First-principles data

[r²SCAN on HSE06 geometries] ferroelectric orthorhombic HfO2, tantalum replacing hafnium (TaHf), charge -1, spin 1, about C1 symmetry, nucleus: Hf with 7 O at 2.05 to 2.26 Å, 3.51 Å from the atom with the most spin (remark: hardly checked against measurements for such a metal; the electron may be partly the host's own; the isotropic part lacks core polarization): Hf-177 isotropic HFCC = 4.81 MHz, ¹⁷⁷Hf anisotropic hyperfine parameter b (A∥ = a + 2b) = 0.20 MHz